{"compound": "Ga4LaNi3", "space_group": "P4/mmm", "method": "r²SCAN", "electric field gradient Vzz at La [×10²¹ V/m²]": 9.25, "EFG asymmetry parameter η at the La site": 0.00, "unsigned quadrupole coupling constant (QCC) of La [MHz]": 46.1, "frequency of the uppermost La NQR line [MHz]": 9.87, "electric field gradient Vzz at Ga [×10²¹ V/m²]": 3.55, "EFG asymmetry parameter η at the Ga site": 0.70}
{"compound": "BMgRu", "space_group": "Cmcm", "method": "r²SCAN", "electric field gradient Vzz at Mg [×10²¹ V/m²]": -1.45, "EFG asymmetry parameter η at the Mg site": 0.70, "unsigned quadrupole coupling constant (QCC) of Mg [MHz]": 6.99, "frequency of the uppermost Mg NQR line [MHz]": 1.94, "electric field gradient Vzz at Ru [×10²¹ V/m²]": -4.67, "EFG asymmetry parameter η at the Ru site": 0.06}